DFT results

According to DD-RSH-CAM, a neutral Cs vacancy in cubic CsCdCl3 (space group Pm-3m) (35-atom cell) has a calculated occupied-unoccupied gap of 0.000 eV.
According to DFT (LDA), sulfur-site chlorine (site 8 of 10) in Ti₂ZrHf₂S₁₀ (space group P3m1) (1 of 30 replaced) has a calculated occupied-unoccupied gap of 0.000 eV.
At the DFT-PBEsol level, a neutral germanium monovacancy in La₂GeS₅ (space group Pbam) (32 atoms/cell) shows a calculated occupied-unoccupied gap of 0.000 eV.
According to hybrid DFT (HSE06), mercury-site molybdenum in SnHgCu₂Te₄ (space group I4̄2m) (1 of 4 replaced) has a calculated occupied-unoccupied gap of 0.000 eV and a maximum site-projected spin moment of 1.687 μB.
At the DD-r²SCANH level, S substituting for I in BaH4O2I2 (space group C2/c) (1 in 8) shows a calculated occupied-unoccupied gap of 3.444 eV and a net spin magnetic moment per cell of 1 μB.
At the r²SCAN+SOC level, ruthenium-site tantalum in Al₂Ru (space group I4/mmm) (1 of 9 replaced) (remark: doubtful: the moment doesn't fit the electron count, so bands are partly filled on this k-mesh) shows a calculated occupied-unoccupied gap of 0.000 eV.
At the DFT (LDA) level, S substituting for Sb in In2Al2As3Sb (space group P3m1) (1 in 4) shows a calculated occupied-unoccupied gap of 0.000 eV.
According to DFT-PBEsol, a neutral hydrogen interstitial defect in HgCd₂Te₃ (space group P3m1) (36 atoms/cell) has a calculated occupied-unoccupied gap of 0.000 eV.
At the r²SCAN0 level, oxygen-site nitrogen (site 4 of 4) in Hf₂PbSrO₆ (space group Amm2) (1 of 18 replaced) shows a calculated occupied-unoccupied gap of 3.413 eV, a net spin magnetic moment per cell of 1 μB and a maximum site-projected spin moment of 0.564 μB.
At the HISS level, MoGe5N8 (space group Pmna) (far pair) shows a calculated occupied-unoccupied gap of 1.558 eV, a net spin magnetic moment per cell of 4 μB and a maximum site-projected spin moment of 1.301 μB.
According to HSE12, oxygen-site nitrogen (3-fold site) in TiIn₂ZnO₆ (space group R3) (1 of 24 replaced) has a calculated occupied-unoccupied gap of 2.903 eV, a net spin magnetic moment per cell of 1 μB and a maximum site-projected spin moment of 0.696 μB.
At the DFT-PBEsol level, silver-site chromium in AgNCO (space group R3̄) (1 of 6 replaced) shows a calculated occupied-unoccupied gap of 0.577 eV.